r2SCAN+rVV10 run on α-AlF3(01-12) at its sixfold-coordinated site, top Al atom (originally bonded to 6 F) carrying 1 OiPr (the surface has 1 F fewer), lateral cell area of 1.92 nm² finished: Bader atomic charge of Al = 2.65 e, overall QTAIM (Bader) charge of the ligands = -0.80 e, Δz(Al), outward positive = 0.02 Å, shortest Al-surface bond distance, d_min = 1.85 Å, CN of Al to the surface (remaining bonds, excluding ligands) = 4